fluorinated wurtzite ZnO(10-10), with 11.9 F per nm², surface Zn atom (bonded to O and 2 F, and to O of the adsorbate; 0.3 Å below the adsorbate-free surface's top heavy atom) beside intact adsorbed hexafluoroacetylacetone (enol), coverage 0.75 per nm²; HSE06 ΔSCF on r²SCAN+rVV10 geometries (remark: its lab check passed, but had no case like this; the surface is metastable, as it has a lower form; at best metastable, as a reacted form is lower; a bond of the surface opens); ΔE$_{B}$(Zn 2p3/2) relative to the substrate line: 0.71 eV